formula  symmetry  system  method  remark  formation energy [eV/atom]
lanthanum aluminum oxide La4Al3O10  I4/mmm, no. 139  -  MACE-MPA-0 (machine-learned potential)  -  -3.42
BaTiF6 (barium fluorotitanate)  R-3m, no. 166  -  PET-MAD-S 1.6 (machine-learned potential)  -  -4.01
Co3Ga2Al intermetallic  P4/mmm, no. 123  -  PET-OMat-S (machine-learned potential)  -  -0.38
PdPt3Te7Se  P1  -  SCAN  doubtful: it includes the strain energy of another functional's geometry  -0.35
francium sodium lithium phosphide FrNaLiP  Pmn2_1, no. 31  -  PBEsol  -  -0.34
YTi2Ga2 intermetallic  I4/mmm, no. 139  -  HSE06  doubtful: it includes the strain energy of another functional's geometry  -0.52
GaBNP  C2/m, no. 12  freestanding sheet, 1L nanosheet  SevenNet-l3i5+D3(BJ) (machine-learned potential)  -  -0.24
ScBi2SbTe6  Pm, no. 6  -  PET-OMAD-S+D3(BJ) (machine-learned potential)  -  -0.43